Relaxed structures from a DFT study of interstitial H near the interface of amorphous HfO2 on amorphous Al2O3

They can include metastable forms and reference structures, such as a clean host or a free molecule. Learned potentials proposed many of the starting structures, and made any amorphous part.

A periodic cell (Al52HHf40O158, charge +1), relaxed in r2SCAN:
251
Lattice="11 0 0 0 11 0 0 0 23.3476" pbc="T T T"
Al 3.316 7.172 0.043
O 0.766 4.521 0.157
Hf 0.055 6.56 0.271
Hf 1.208 9.517 0.35
O 2.431 0.178 0.534
Hf 4.705 2.289 0.454
O 9.681 3.079 0.515
O 3.767 5.463 0.538
O 7.115 7.257 0.616
Hf 8.186 1.834 0.812
Hf 4.519 9.998 0.994
Hf 8.063 8.942 1.094
O 1.75 7.62 1.178
O 10.046 8.226 1.155
O 4.431 7.836 1.343
O 8.607 10.974 1.461
O 7.485 4.975 1.591
O 0.999 1.948 1.677
O 6.319 9.832 1.81
Hf 5.368 5.823 1.863
O 4.421 1.135 2.014
O 5.072 3.753 1.952
O 10.192 5.638 2.012
Hf 0.08 3.772 2.163
O 0.861 9.892 2.343
O 7.07 1.764 2.608
O 3.42 9.933 2.665
Hf 2.348 0.732 2.761
O 1.653 4.423 3.046
Hf 2.893 7.994 3.092
Hf 10.653 8.369 3.153
O 8.442 9.041 3.172
Hf 8.439 5.266 3.341
O 3.908 6.279 3.33
Hf 7.382 10.897 3.383
O 9.55 3.482 3.537
O 6.6 6.464 3.49
Hf 5.297 2.63 3.663
O 1.16 7.206 3.708
O 3.481 1.837 4.13
O 9.423 6.969 4.175
O 7.086 3.963 4.336
O 1.26 0.864 4.443
O 8.971 0.559 4.48
O 4.516 4.226 4.605
Hf 2.615 5.144 4.612
Hf 7.464 7.931 4.737
O 6.354 9.746 4.731
Hf 8.393 2.509 5.049
O 3.21 8.501 4.981
O 10.768 9.168 4.988
O 6.457 1.543 5.133
Hf 10.767 0.117 5.487
O 1.894 3.51 5.564
Hf 5.725 5.546 5.636
O 7.756 6.036 5.732
O 5.757 7.574 5.866
O 1.348 6.053 6.049
Hf 4.641 9.277 6.028
O 4.174 0.256 6.066
Hf 2.629 1.63 6.095
O 10.067 5.091 6.115
Hf 10.548 7.184 6.075
O 10.284 2.088 6.179
O 8.577 8.604 6.223
O 3.826 5.821 6.498
O 1.419 0.026 6.829
O 8.101 3.182 6.901
O 4.332 2.812 6.97
Hf 0.64 4.139 7.017
Hf 5.648 1.238 7.17
O 0.929 8.207 7.316
O 9.902 10.626 7.409
O 7.726 0.827 7.484
O 6.288 5.015 7.519
Hf 8.431 5.116 7.476
Hf 7.922 9.838 7.574
Hf 2.571 6.946 7.659
O 5.878 10.12 7.683
O 1.599 2.438 7.829
O 9.604 6.928 7.846
O 3.702 8.694 7.85
Hf 9.418 1.802 8.073
O 10.065 3.813 8.412
O 1.481 5.356 8.42
Hf 0.65 9.936 8.352
O 3.858 0.796 8.647
Hf 4.854 4.051 8.578
O 5.986 2.378 8.893
O 4.095 5.915 9.285
O 10.99 0.827 9.36
O 8.393 9.247 9.364
Hf 4.279 9.943 9.416
O 8.378 5.49 9.531
Hf 2.205 1.665 9.599
O 3.175 3.525 9.679
O 2.121 10.345 9.746
Hf 9.439 7.336 9.85
O 10.997 8.686 9.912
O 8.841 2.189 9.98
O 2.239 7.32 9.97
O 5.784 8.461 10.013
Hf 2.174 5.234 10.303
O 5.86 10.963 10.4
O 0.771 3.786 10.546
Hf 9.572 4.056 10.503
Hf 5.593 1.918 10.84
O 5.606 4.01 10.756
Hf 4.513 7.151 10.854
O 10.536 6.054 11.001
Hf 7.24 9.611 11.047
O 3.715 1.503 11.229
O 3.641 8.979 11.248
Hf 10.184 0.837 11.269
Hf 1.524 8.898 11.342
O 8.381 7.876 11.479
O 1.276 1.446 11.579
O 8.243 0.275 11.754
O 8.232 4.448 12.032
Al 6.498 4.77 12.022
O 3.219 5.949 12.04
O 6.124 6.514 12.026
O 10.143 2.687 12.105
O 10.972 10.116 12.097
Al 0.852 3.163 12.208
Al 2.74 1.214 12.706
O 6.467 2.093 12.667
Al 10.744 6.273 12.76
O 1.116 7.451 12.844
Al 7.5 7.333 12.943
O 6.833 9.099 12.993
O 0.618 4.758 13.089
O 2.124 10.465 13.206
Al 8.117 1.345 13.295
O 2.233 2.909 13.347
O 4.248 0.66 13.637
O 9.067 6.337 13.556
Al 2.713 6.632 13.635
O 9.8 0.72 13.688
O 6.548 4.596 13.823
Al 8.344 4.54 13.935
Al 0.327 10.672 13.851
O 3.539 8.209 14.012
Al 5.624 1.575 14.164
Al 3.577 10.04 14.24
O 8.615 2.814 14.283
O 7.018 0.507 14.518
Al 1.496 4.062 14.64
O 4.351 5.912 14.585
Al 6.858 9.751 14.644
O 6.791 7.281 14.703
O 0.855 1.204 14.868
Al 10.2 2.103 14.896
Al 4.99 7.59 14.906
Al 5.387 4.617 15.119
O 1.882 5.825 15.061
O 10.829 9.641 15.203
O 10.819 3.788 15.338
O 5.199 9.504 15.269
O 5.211 2.82 15.378
O 8.229 9.172 15.606
O 8.39 5.191 15.769
Al 8.251 7.272 15.83
O 3.074 10.821 15.765
Al 2.172 1.345 16.023
O 2.38 3.21 15.986
O 10.017 7.047 16.159
O 9.65 1.214 16.325
Al 9.324 10.416 16.341
Al 10.169 5.114 16.414
Al 0.051 8.452 16.476
O 4.621 7.405 16.681
Al 2.004 6.165 16.798
H 4.298 6.495 16.793
O 5.84 4.891 16.891
Al 4.336 10.36 16.997
O 1.634 7.884 17.127
Al 5.485 2.446 17.151
Al 7.633 4.66 17.342
O 5.263 0.783 17.36
O 7.223 2.849 17.389
O 0.585 5.446 17.411
O 7.489 7.126 17.483
Al 8.516 1.669 17.561
O 10.341 9.673 17.624
O 8.014 10.985 17.597
O 2.458 1.54 17.737
Al 2.528 3.369 17.772
O 3.229 5.318 17.755
O 9.484 4.298 17.894
Al 5.869 7.73 17.936
O 5.54 9.41 17.999
O 2.953 10.056 18.181
O 4.339 3.23 18.393
Al 4.912 5.007 18.481
Al 2.13 8.633 18.678
Al 6.879 10.301 18.704
O 1.194 3.579 18.971
O 9.15 2.014 19.145
Al 0.121 5.063 19.114
O 7.61 5.117 19.103
Al 2.681 0.497 19.246
O 5.369 6.619 19.17
Al 10.694 10.366 19.227
Al 8.075 6.91 19.308
O 9.795 6.807 19.52
O 7.577 8.81 19.458
O 0.85 0.629 19.555
Al 8.796 3.795 19.579
O 0.688 8.973 19.652
O 3.083 7.919 19.942
O 1.16 6.258 19.968
O 6.714 0.428 20.106
Al 1.005 2.306 20.2
O 2.755 1.987 20.275
O 5.335 4.46 20.256
Al 3.962 3.221 20.407
O 9.436 10.722 20.384
Al 8.28 1.26 20.543
O 10.244 4.212 20.54
Al 0.047 7.556 20.481
O 3.784 10.645 20.524
O 7.817 3.015 20.844
Al 2.718 6.323 20.813
Al 5.754 6.099 21
O 7.313 6.977 21.021
O 2.982 4.54 21.136
Al 3.987 8.897 21.149
Al 7.254 8.721 21.21
Al 5.28 0.317 21.258
O 5.072 2.251 21.406
O 5.671 9.378 21.523
Al 6.391 3.48 21.655
O 4.344 6.969 21.721
O 0.495 2.431 21.909
Al 9.559 10.611 22.142
O 0.075 8.102 22.174
O 8.516 1.014 22.306
Al 10.386 3.878 22.369
O 6.415 5.091 22.401
O 1.951 6.367 22.441
O 8.387 9.307 22.436
O 9.458 5.544 22.719
O 3.132 8.974 22.782
Al 2.517 4.575 22.921
O 0.1 10.962 22.871
O 5.17 0.394 23.032
O 2.844 2.81 23.233
Al 1.361 1.565 23.285
O 6.633 2.713 23.295
Al 7.79 5.731 23.338

A periodic cell (Al52HHf40O158, charge +1), relaxed in r2SCAN:
251
Lattice="11 0 0 0 11 0 0 0 23.3476" pbc="T T T"
Al 7.851 5.703 0.041
Al 3.353 7.181 0.033
O 0.794 4.526 0.157
Hf 0.093 6.556 0.292
Hf 1.21 9.519 0.353
O 2.434 0.181 0.526
Hf 4.73 2.359 0.461
O 9.693 3.073 0.503
O 3.828 5.463 0.505
O 7.151 7.233 0.624
Hf 8.183 1.839 0.794
Hf 4.536 10.025 0.962
Hf 8.075 8.938 1.071
O 1.784 7.618 1.167
O 10.067 8.232 1.157
O 4.456 7.845 1.334
O 8.623 10.975 1.442
O 7.498 4.955 1.614
O 1.013 1.949 1.686
O 6.336 9.844 1.773
Hf 5.38 5.851 1.884
O 4.417 1.181 2.007
O 5.089 3.786 1.978
O 10.195 5.634 2.01
Hf 0.086 3.768 2.17
O 0.892 9.879 2.353
O 7.067 1.76 2.586
O 3.454 9.951 2.641
Hf 2.369 0.739 2.767
O 1.654 4.429 3.048
Hf 2.901 8.016 3.076
Hf 10.658 8.374 3.163
O 8.44 9.035 3.157
O 3.908 6.294 3.325
Hf 8.447 5.261 3.367
Hf 7.394 10.896 3.366
O 9.562 3.48 3.547
O 6.61 6.467 3.498
Hf 5.302 2.636 3.672
O 1.171 7.211 3.686
O 3.49 1.84 4.144
O 9.428 6.97 4.182
O 7.096 3.96 4.346
O 1.27 0.864 4.447
O 8.976 0.56 4.474
O 4.516 4.235 4.615
Hf 2.613 5.161 4.616
Hf 7.462 7.939 4.736
O 6.352 9.75 4.708
O 3.204 8.539 4.96
O 10.765 9.171 4.994
O 6.463 1.545 5.134
Hf 8.396 2.504 5.062
Hf 10.774 0.119 5.491
O 1.903 3.517 5.57
Hf 5.715 5.555 5.652
O 7.749 6.041 5.744
O 5.758 7.586 5.864
O 1.321 6.056 6.039
Hf 4.637 9.282 6.023
O 4.179 0.262 6.071
Hf 2.633 1.633 6.106
O 10.046 5.08 6.121
Hf 10.52 7.179 6.088
O 10.283 2.089 6.188
O 8.574 8.605 6.227
O 3.807 5.869 6.467
O 1.417 0.023 6.835
O 8.088 3.171 6.915
O 4.342 2.814 6.993
Hf 0.627 4.128 7.011
Hf 5.65 1.235 7.179
O 0.908 8.205 7.317
O 9.898 10.623 7.412
O 7.726 0.818 7.494
O 6.27 5.012 7.528
Hf 8.416 5.106 7.488
Hf 7.92 9.831 7.59
Hf 2.546 6.953 7.657
O 5.878 10.112 7.683
O 1.591 2.431 7.83
O 3.692 8.694 7.837
O 9.582 6.918 7.859
Hf 9.417 1.796 8.088
O 10.056 3.805 8.421
O 1.479 5.341 8.401
Hf 0.638 9.933 8.359
O 3.854 0.781 8.648
Hf 4.87 4.03 8.624
O 5.993 2.349 8.921
O 4.107 5.898 9.299
O 10.981 0.818 9.369
O 8.384 9.241 9.383
Hf 4.271 9.924 9.414
O 8.361 5.472 9.543
Hf 2.202 1.651 9.6
O 3.166 3.514 9.673
O 2.112 10.339 9.745
O 2.223 7.309 9.938
Hf 9.418 7.326 9.865
O 10.981 8.677 9.914
O 8.841 2.176 9.998
O 5.783 8.437 10.018
Hf 2.168 5.225 10.287
O 5.846 10.931 10.418
Hf 9.565 4.049 10.519
O 0.758 3.789 10.555
O 5.606 3.977 10.784
Hf 5.6 1.882 10.864
Hf 4.516 7.131 10.87
O 10.506 6.045 11.013
Hf 7.233 9.583 11.07
O 3.709 1.5 11.223
O 3.629 8.96 11.23
Hf 10.174 0.833 11.285
Hf 1.511 8.886 11.34
O 8.354 7.844 11.494
O 1.27 1.445 11.578
O 8.229 0.254 11.77
O 3.191 5.928 12.011
O 10.145 2.68 12.128
O 8.232 4.428 12.058
Al 6.494 4.736 12.058
O 6.113 6.478 12.053
O 10.959 10.106 12.099
Al 0.852 3.168 12.218
Al 2.728 1.212 12.701
O 6.472 2.068 12.693
Al 10.719 6.272 12.77
O 1.092 7.446 12.827
Al 7.47 7.304 12.979
O 6.826 9.055 13.016
O 0.61 4.767 13.095
O 2.112 10.445 13.189
Al 8.106 1.298 13.329
O 2.239 2.916 13.343
O 4.246 0.634 13.602
O 9.036 6.334 13.579
Al 2.696 6.607 13.605
O 9.791 0.694 13.698
O 6.557 4.549 13.858
O 3.538 8.175 13.937
Al 0.318 10.648 13.86
Al 8.351 4.51 13.962
Al 5.616 1.532 14.166
Al 3.572 10.005 14.191
O 8.608 2.778 14.316
O 6.99 0.442 14.536
O 4.351 5.841 14.515
Al 1.509 4.094 14.648
Al 6.813 9.669 14.676
O 0.862 1.2 14.839
O 6.725 7.272 14.802
Al 10.213 2.09 14.892
Al 4.878 7.514 14.986
Al 5.374 4.583 15.136
O 1.904 5.844 15.056
O 5.123 9.48 15.249
O 10.813 9.631 15.229
O 10.831 3.779 15.33
O 5.209 2.743 15.425
O 8.207 9.123 15.636
O 3.062 10.861 15.713
O 8.424 5.18 15.786
Al 8.247 7.231 15.875
Al 2.165 1.385 16
O 2.396 3.22 15.971
O 10.021 7.032 16.169
O 9.703 1.176 16.326
Al 9.296 10.387 16.343
Al 10.269 5.141 16.417
Al 0.031 8.441 16.515
O 3.994 7.271 16.56
Al 2.257 6.269 16.788
O 5.896 4.892 16.865
Al 4.237 10.335 16.934
Al 5.501 2.388 17.189
O 1.566 7.915 17.213
Al 7.669 4.565 17.305
H 4.147 7.889 17.28
O 7.248 2.788 17.351
O 0.728 5.476 17.359
O 7.931 0.006 17.52
O 5.304 0.68 17.51
Al 8.553 1.634 17.528
O 7.653 7.113 17.635
O 2.524 1.555 17.71
O 10.29 9.667 17.658
Al 2.555 3.41 17.764
O 5.403 9.281 17.779
O 9.573 4.301 17.889
O 3.196 5.192 17.89
O 2.908 10.076 18.17
O 4.425 3.194 18.392
Al 4.917 5.074 18.395
Al 6.288 7.963 18.384
Al 6.535 10.604 18.495
Al 2.084 8.667 18.724
O 1.2 3.546 18.947
O 9.174 1.951 19.12
O 7.653 4.945 19.095
Al 0.232 5.077 19.06
O 5.378 6.674 19.108
Al 2.687 0.529 19.229
Al 10.678 10.387 19.239
Al 8.262 6.577 19.305
O 7.226 9.121 19.373
O 9.924 6.748 19.526
O 0.855 0.648 19.551
Al 8.912 3.701 19.565
O 0.666 9.005 19.715
O 1.242 6.268 19.96
O 3.099 7.971 19.955
O 6.626 0.574 20.052
Al 1.032 2.323 20.213
O 5.358 4.517 20.213
O 2.788 2.009 20.265
Al 4.004 3.26 20.359
O 9.398 10.699 20.387
Al 8.251 1.232 20.525
O 10.32 4.193 20.53
Al 0.127 7.54 20.52
O 3.827 10.671 20.488
Al 2.791 6.33 20.8
O 7.352 7.09 20.775
O 7.894 2.998 20.853
Al 5.8 6.138 20.936
O 3.017 4.545 21.132
Al 7.246 8.838 21.114
Al 4.01 8.939 21.161
Al 5.271 0.405 21.269
O 5.087 2.33 21.421
Al 6.449 3.523 21.615
O 5.677 9.427 21.615
O 4.402 6.992 21.695
O 0.523 2.421 21.924
Al 9.545 10.606 22.15
O 0.107 8.084 22.2
O 8.457 0.976 22.299
O 6.566 5.166 22.288
Al 10.418 3.879 22.366
O 2 6.372 22.43
O 8.394 9.273 22.396
O 9.496 5.548 22.709
O 3.147 8.987 22.778
Al 2.546 4.587 22.905
O 0.087 10.943 22.871
O 5.171 0.469 23.037
O 2.857 2.826 23.247
Al 1.395 1.584 23.299
O 6.661 2.795 23.286

A periodic cell (Al52HHf40O158, net moment 1 μB), relaxed in r2SCAN:
251
Lattice="11 0 0 0 11 0 0 0 23.3476" pbc="T T T"
Al 7.84 5.688 0.039
Al 3.343 7.165 0.004
O 0.791 4.526 0.146
Hf 0.075 6.556 0.255
Hf 1.304 9.446 0.423
Hf 4.723 2.354 0.451
O 9.71 3.063 0.513
O 3.822 5.457 0.48
O 2.487 0.171 0.645
O 7.18 7.237 0.59
Hf 8.202 1.838 0.818
Hf 4.415 10.015 1.021
Hf 8.056 8.946 1.07
O 1.769 7.483 1.153
O 10.108 8.27 1.157
O 4.432 7.859 1.316
O 8.644 10.981 1.468
O 7.5 4.946 1.608
O 1.007 1.937 1.713
O 6.329 9.859 1.745
Hf 5.301 5.868 1.928
O 5.093 3.816 1.956
O 10.19 5.658 2.013
O 4.447 1.282 2.059
Hf 0.091 3.767 2.159
O 1.062 9.704 2.479
O 7.105 1.784 2.627
Hf 2.436 0.769 2.833
O 3.645 10.083 2.908
O 1.661 4.41 3.04
Hf 2.825 8.162 2.986
Hf 10.66 8.263 3.166
O 8.417 9.009 3.15
Hf 8.428 5.254 3.345
O 3.848 6.375 3.295
Hf 7.366 10.881 3.338
O 9.556 3.481 3.538
O 6.598 6.47 3.502
Hf 5.294 2.692 3.668
O 1.181 7.122 3.699
O 3.482 1.921 4.184
O 9.395 6.949 4.209
O 7.09 3.974 4.348
O 8.946 0.539 4.485
O 1.262 0.883 4.466
O 4.497 4.323 4.56
Hf 2.549 5.295 4.565
Hf 7.431 7.946 4.738
O 6.336 9.764 4.71
Hf 8.379 2.494 5.039
O 3.128 8.501 4.978
O 10.75 9.142 4.98
O 6.423 1.582 5.157
Hf 10.756 0.099 5.478
O 1.89 3.595 5.573
Hf 5.673 5.584 5.666
O 7.704 6.075 5.789
O 5.709 7.611 5.848
Hf 4.567 9.305 5.959
O 4.127 0.29 6.078
Hf 2.596 1.693 6.105
O 10.018 5.103 6.135
O 1.279 6.103 6.069
Hf 10.474 7.208 6.112
O 10.258 2.078 6.172
O 8.55 8.62 6.23
O 3.773 5.883 6.484
O 1.387 0.049 6.848
O 8.08 3.178 6.901
O 4.314 2.842 6.99
Hf 0.616 4.175 7.008
Hf 5.622 1.25 7.158
O 0.866 8.232 7.338
O 9.87 10.633 7.407
O 7.697 0.83 7.501
O 6.242 5.018 7.543
Hf 8.385 5.111 7.491
Hf 2.519 6.987 7.645
Hf 7.88 9.844 7.587
O 5.84 10.131 7.672
O 1.567 2.466 7.835
O 3.663 8.721 7.821
O 9.544 6.934 7.877
Hf 9.395 1.81 8.067
O 10.04 3.813 8.421
O 1.457 5.376 8.417
Hf 0.614 9.961 8.361
Hf 4.842 4.041 8.62
O 3.831 0.804 8.658
O 5.968 2.364 8.912
O 4.089 5.91 9.312
O 10.968 0.837 9.368
O 8.364 9.255 9.382
Hf 4.257 9.939 9.39
Hf 2.184 1.669 9.596
O 8.347 5.475 9.555
O 3.143 3.531 9.686
O 2.097 10.35 9.75
Hf 9.409 7.339 9.871
O 10.963 8.692 9.926
O 8.826 2.181 9.996
O 2.216 7.334 9.956
O 5.771 8.444 10.011
Hf 2.15 5.244 10.291
O 5.838 10.941 10.41
Hf 9.553 4.052 10.509
O 0.743 3.796 10.556
O 5.595 3.984 10.79
Hf 5.589 1.892 10.854
Hf 4.501 7.148 10.871
O 10.503 6.056 11.014
Hf 7.215 9.591 11.065
O 3.7 1.516 11.225
O 3.628 8.982 11.231
Hf 10.163 0.839 11.278
Hf 1.508 8.901 11.335
O 8.341 7.855 11.497
O 1.26 1.45 11.578
O 8.226 0.252 11.773
O 3.184 5.938 12.017
O 10.135 2.68 12.131
O 8.227 4.434 12.062
Al 6.488 4.746 12.055
O 6.103 6.487 12.056
O 10.952 10.115 12.102
Al 0.84 3.173 12.215
Al 2.721 1.214 12.696
O 6.471 2.063 12.688
Al 10.715 6.28 12.769
O 1.087 7.456 12.835
Al 7.461 7.312 12.978
O 6.812 9.06 13.018
O 0.604 4.773 13.094
O 2.11 10.445 13.187
Al 8.103 1.298 13.329
O 2.231 2.92 13.338
O 4.244 0.633 13.594
O 9.03 6.346 13.581
Al 2.687 6.616 13.605
O 9.785 0.691 13.707
O 6.553 4.548 13.856
O 3.542 8.176 13.943
Al 0.314 10.647 13.858
Al 8.348 4.507 13.957
Al 5.615 1.529 14.158
Al 3.573 10.006 14.187
O 8.605 2.776 14.318
O 6.987 0.44 14.536
O 4.354 5.838 14.523
Al 1.513 4.09 14.643
Al 6.818 9.667 14.681
O 0.866 1.194 14.836
O 6.726 7.274 14.804
Al 10.213 2.085 14.891
Al 4.88 7.51 14.994
Al 5.377 4.578 15.139
O 1.908 5.839 15.052
O 10.818 9.628 15.23
O 10.836 3.77 15.319
O 5.129 9.478 15.259
O 5.214 2.735 15.423
O 8.217 9.118 15.633
O 3.078 10.858 15.709
O 8.43 5.173 15.778
Al 8.259 7.218 15.864
Al 2.173 1.376 15.995
O 2.401 3.212 15.965
O 10.034 7.02 16.158
O 9.714 1.172 16.33
Al 9.305 10.383 16.348
Al 10.274 5.126 16.41
Al 0.035 8.433 16.512
O 3.994 7.273 16.564
Al 2.261 6.255 16.786
O 5.913 4.885 16.861
Al 4.261 10.314 16.927
Al 5.513 2.369 17.185
O 1.567 7.899 17.2
Al 7.684 4.55 17.304
O 0.736 5.45 17.349
H 4.181 7.839 17.319
O 7.256 2.775 17.352
O 7.942 0.002 17.516
O 5.319 0.665 17.515
Al 8.569 1.629 17.536
O 7.682 7.095 17.628
O 2.54 1.544 17.701
O 10.3 9.659 17.661
Al 2.571 3.395 17.76
O 5.434 9.271 17.79
O 9.573 4.262 17.866
O 3.211 5.181 17.879
O 2.922 10.062 18.147
O 4.436 3.181 18.376
Al 4.934 5.062 18.39
Al 6.332 7.959 18.389
Al 6.559 10.596 18.511
Al 2.109 8.648 18.704
O 1.215 3.525 18.943
O 9.194 1.929 19.127
O 7.677 4.928 19.096
Al 0.252 5.059 19.055
O 5.416 6.662 19.089
Al 2.713 0.512 19.218
Al 10.709 10.371 19.246
Al 8.289 6.559 19.302
O 7.288 9.113 19.362
O 0.885 0.633 19.544
O 9.956 6.717 19.493
Al 8.931 3.68 19.566
O 0.698 8.984 19.7
O 1.277 6.258 19.916
O 3.146 7.941 19.904
O 6.666 0.554 20.074
Al 1.06 2.306 20.221
O 5.371 4.505 20.187
O 2.814 1.992 20.253
Al 4.029 3.242 20.352
O 9.459 10.688 20.421
O 10.34 4.188 20.518
Al 0.153 7.513 20.495
O 3.853 10.655 20.455
Al 8.296 1.206 20.554
Al 2.82 6.31 20.772
O 7.38 7.083 20.766
O 7.927 2.979 20.864
Al 5.825 6.121 20.922
O 3.033 4.521 21.115
Al 7.291 8.838 21.113
Al 4.037 8.914 21.127
Al 5.284 0.369 21.284
O 5.116 2.312 21.405
Al 6.476 3.493 21.621
O 5.705 9.419 21.56
O 4.424 6.971 21.669
O 0.53 2.408 21.923
O 0.065 8.046 22.163
Al 9.635 10.598 22.193
O 8.535 0.973 22.325
O 6.578 5.14 22.266
Al 10.422 3.861 22.363
O 2.003 6.356 22.377
O 8.424 9.294 22.403
O 9.477 5.504 22.7
O 3.126 8.951 22.694
Al 2.539 4.57 22.886
O 0.187 10.961 22.926
O 5.093 0.443 23.044
O 2.846 2.806 23.24
Al 1.367 1.521 23.332
O 6.671 2.758 23.286
